compound & system & theory & remark & result \\
\hline
Ge(100)-(2×1) with every dimer capped by one OH and one H, the OH groups aligned on one side of the row & C atom (in C2H5Zn; bonded to 2 H, C and Zn) of the adsorbed product of the step O-H* + ZnEt2 → O-ZnEt* + C2H6, coverage 0.78 × 10¹⁴ cm⁻² & r2SCAN ΔSCF on r2SCAN+rVV10 geometries & not checked against measurements; the product may have lower forms & C 1s core-level shift vs. C bonded to 2 H, C and Zn in gas-phase ZnEt2 -1.03 eV; ΔBE_initial(C 1s) vs C bonded to 2 H, C and Zn in gas-phase ZnEt2 0.33 eV; final-state (screening) part of the C 1s shift (relative to C bonded to 2 H, C and Zn in gaseous ZnEt2) -1.36 eV \\
amorphous indium-gallium oxide (2:1 In:Ga) & O atom (bonded to 3 In and 1 Ga; 3.82 Å from the defect) at interstitial H (charge +1; as a hydroxyl; nearest metals In at 2.5 Å, In at 2.7 Å, In at 2.7 Å, In at 2.8 Å and In at 2.9 Å) & LAK on r2SCAN geometries & such values missed their lab check; a learned potential made the glass & ¹⁷O quadrupolar coupling constant C_Q -3.36 MHz \\
gaseous Si(OMe)3(Me-amd) & name: (N,N'-dimethylacetamidinato)trimethoxysilane & PBE0-D3(BJ)//ωB97X-D3(BJ) & not checked against measurements; the ion is at best metastable; a dipole-bound anion wouldn't show in this basis & EA_adiab -0.45 eV \\
dissociation of adsorbed Al(N(CH$_{3}$)$_{2}$)(Me-amd) into Al(N(CH$_{3}$)$_{2}$)* and Me-amd* on Al/Ru-terminated RuAl(110) & Me-amd: N,N'-dimethylacetamidinate & RPBE//rev-vdW-DF2 & - & forward barrier E$_{a}$,fwd, referenced to the adsorbed reactant 0.94 eV \\